DFT results

Calculations on the Mn-Mn pair (Mn on Cu's site) in Cu (Fm-3m) (108-site supercell, 2.58 Å apart, on lattice sites 2.53 Å apart, sharing 4 host neighbours, antiparallel moments) with DFT (r2SCAN) (remark: not checked against measurements) yield an energy of another magnetic state above this one (with parallel moments) of 0.123 eV.